Calculated properties

amorphous SiO2 on amorphous InGaZnO4, Ga atom (bonded to 4 O at 1.82 to 1.95 Å; 3.2 Å from the defect's centre; 3.3 Å into the amorphous InGaZnO4 from the interface) at an O vacancy with 2 N in place of 2 O beside it (charge +2; 1.1 Å into the amorphous InGaZnO4 from the interface) in a stack by r2SCAN ΔSCF on HSE06 geometries (remark: atoms' shifts narrowly missed their lab check; one small model of the interface; includes a wider rearrangement of the stack; an unsure alignment) => core-level Ga 2p binding-energy shift (relative to the mean line inside the amorphous InGaZnO4 without the defect) 0.59 eV
HfO$_{2}$/GaN(0001), Ga atom (bonded to 3 N at 1.92 to 1.95 Å and 1 O at 1.97 Å; 4.0 Å from the defect's centre; 0.9 Å into the GaN from the interface at the Ga face (0001) of GaN) at an O vacancy (charge +2; 2.5 Å into the amorphous HfO2 from the interface at the Ga face (0001) of GaN) in a stack by r2SCAN ΔSCF on HSE06 geometries (remark: atoms' shifts narrowly missed their lab check; one small model of the interface) => core-level Ga 2p binding-energy shift (relative to the mean line inside the GaN without the defect) 0.69 eV